Computed values

1. Ge-III, substitutional Mg dopant (Mg_Ge) (site 1 of 2), 1 in every 48 substituted: DFT-PBEsol substitution energy E_sub 1.1 eV